* a free-standing (011) film of 8 cation layers cut from polar orthorhombic (Pca21) ZrO2, polar axis c, 1×2 cell, with 3 × (F⁻ added on the positive face and O replaced by F on the negative face) per 76 Å² cell: r2SCAN+rVV10 (remark: not checked against measurements; includes the effect of the field from its faces' net charge; it may have no barrier to the lower form; only metastable) excess stress per surface in the direction of the 5.27 Å cell edge (positive values tensile) -0.72 N/m, half the slab's total excess 2D stress perpendicular to the 5.27 Å lattice vector (tensile positive) 3.42 N/m, absolute excess shear stress per surface along the 5.27 Å lattice vector 0.35 N/m
* reaction Ti(CH3)Cl3(g) + SiH4(g) → Ti(SiH3)(CH3)Cl2(g) + HCl(g): PW6B95-D3(BJ)//ωB97X-D3(BJ) (remark: not checked against measurements) enthalpy of activation at 298 K (singlet pathway, from separated reactants) 183.8 kJ mol⁻¹